Computed values

Task: estimate the r2SCAN meta-GGA result for a 2D form of As1 Cu1 O2.
Answer: IP 4.5 eV

Q: What does HSE06 hybrid DFT give for the monoclinic Al2 Ga1 N3 (010) surface (No. 9) (9.4 Å thick film)?
A: The IP is 6.5 eV.